DFT results

trigonal InYN2 (P-3m1, #164), at 4 GPa by PBEsol → hole mass (harmonic mean over directions) 0.427 m_e
willemite-II Si3N4 (I-43d), +1.5% uniaxial strain along [001] by PBE (remark: doubtful) → hole mass (harmonic mean over directions) 1.361 m_e
trigonal Cd2BaP2 (P-3m1, #164), biaxially strained by +1.6% in the (0001) plane by PBE → hole mass (harmonic mean over directions) 0.181 m_e, energy relative to the unstrained cell 4.227 meV/atom, mean in-plane stress, positive in tension 1.605 GPa
cubic cesium thallium trichloride (Fm-3m, #225), (001) in-plane biaxial strain of -3%, no out-of-plane cell relaxation by PBE → hole mass (harmonic mean over directions) 0.518 m_e
AlBN2 (P-6m2), at 6 GPa by PW91 → hole mass (harmonic mean over directions) 1.748 m_e
rhombohedral CaB2SnO6 (R-3, #148) by LDA → hole mass (harmonic mean over directions) 2.586 m_e
orthorhombic ordered Mg0.5Cd0.5GaAlO4 (Imm2, #44), ε_[100] = -2%, uniaxial by PBEsol → hole mass (harmonic mean over directions) 1.258 m_e, energy relative to the unstrained cell 2.914 meV/atom, uniaxial stress, positive in tension -4.277 GPa
monoclinic Ga2ScYO6 (P21/c, #14), biaxially strained by -2% in the (001) plane by LDA → hole mass (harmonic mean over directions) 1.163 m_e
tetragonal trisodium orthovanadate (I-42m, #121), using the Ag3VO4 cell parameters by r2SCAN+SOC (remark: doubtful) → hole mass (harmonic mean over directions) 5.578 m_e
hexagonal AlBNAs (P-6m2, #187) by SCAN (remark: doubtful) → hole mass (harmonic mean over directions) 0.243 m_e
cubic strontium diiodide (Fm-3m, #225), biaxially strained by -1.5% in the (001) plane by PBE+D3(BJ) → hole mass (harmonic mean over directions) 0.565 m_e, energy relative to the unstrained cell 3.677 meV/atom, mean in-plane stress, positive in tension -0.941 GPa
monoclinic Ga5InP6 (Cm, #8) by LDA → hole mass (harmonic mean over directions) 0.211 m_e